According to transition-state theory on RPBE//r²SCAN+rVV10, the etch step Br2(g) → Br (on a further Si) + Br (on the site's own Si), with the surface's Si-Si parted, and Si-H formed (the first reaction of Br2 near the Si-H end group's bond of (*Si)(*SiH)2SiH) on H-covered Si(110) with one adatom bound to each topmost Si (simulation cell of 1.25 nm²) (remark: r2SCAN+rVV10 missed its lab check on barriers; a lower path may exist; another bond may react more easily) has a log10 of the reaction rate per free site in s⁻¹ from the gas phase at 1 Torr and 25 °C of -11.8, a log10 of the reaction rate per free site in s⁻¹ from the gas phase at 1 Torr and 250 °C of -5.5 and a log10 of the reaction rate per free site in s⁻¹ from the gas phase at 1 Torr and 600 °C of -1.9.
According to optB88-vdW on rev-vdW-DF2 geometries, an ordered monolayer of the phosphonic acid C11H25O3P (R-PO(OH)2 → RPO3H* + ½ H2, R = undecyl) on (111) face of bare silver (remark: this kind of calculation missed its lab check) has a surface coverage that minimizes the energy per molecule (out of 3.47, 3.97 and 4.63) of 3.97 molecules/nm².
At the r²SCAN on r²SCAN+rVV10 geometries level, a Cl atom (in Cl2OV; bonded to V) of the adsorbed product of the step O-H* + VOCl3 → O-VOCl2* + HCl on (-111)-oriented monoclinic HfO2 after surface hydroxylation (2.3 × 10¹⁴ terminal and 2.3 × 10¹⁴ bridging OH groups/cm²) (adsorption density 0.76 nm⁻²) (remark: the product may have lower forms) shows a Bader atomic charge q(Cl) in the electronic ground state of -0.48 e, a Cl Bader charge (core-hole state, incl. hole charge) of 0.12 e and a number of electrons gained by the adsorbate on core-hole formation from Bader analysis, which overestimates the charge transfer of 0.34.
At the HSE06 + transition-state theory with r²SCAN prefactors level, an O vacancy in amorphous In-Ga-Zn oxide (In:Ga:Zn = 3:2:1) (174-atom sample no. 6) (remark: a learned potential made the glass; not checked against measurements; corrected for the glass's own relaxation) shows a diffusion activation energy of the defect (charge state +2, 100–400 °C) of 1.77 eV and a log₁₀(D₀ / cm² s⁻¹) for charge state +2, 100–400 °C of 1.2.
At the PBEsol level, a 4-atom Zn cluster on 4H-SiC(0001), with one H on each top Si atom (unreacted with the surface) (remark: the same calculation in r2SCAN+rVV10 missed its lab check; a larger cell may hold a lower, longer shape) shows an energy of the non-flat (heaped or upright) geometry referenced to the flat-lying geometry of -0.49 eV.
At the rev-vdW-DF2 level, F occupying an interstitial site under the N-terminated (10-11) surface of epsilon-TaN (weakest-bound of 8 F_ads per cell (9.5 nm⁻²) taken to its lowest-energy site with depth between 2.15 and 4.3 Å, the rest remaining F_ads) shows a vertical position of F above the clean surface's outermost atoms of -5.11 Å, a distance from the fluorine atom to its nearest tantalum neighbor of 2.08 Å, a distance from the fluorine atom to its nearest nitrogen neighbor of 2.34 Å, a distance from F to its nearest F neighbor in the adlayer of 5.81 Å and a net Bader charge of F of -0.76 e.
According to r2SCAN, amorphous BN (sp²-bonded) containing one interstitial Rh atom (net charge +1, mean of the cells) (remark: not checked against measurements; the glass is a bond-switching model; the guest binds to a flaw of the glass in some cells; a saddle is unconfirmed) has a migration barrier over 10 Å from the lowest-energy site of 2.67 eV.
At the r²SCAN+rVV10 level, an individual molybdenum atom adsorbed on Cu(111) with 1/4 ML of molybdenum embedded in the first atomic layer (remark: not checked against measurements; functionals disagree on its spin; the added element's arrangement is assumed) shows an Ed (hopping, easiest direction) of 0.483 eV and an exchange diffusion barrier with a surface atom of 0.722 eV.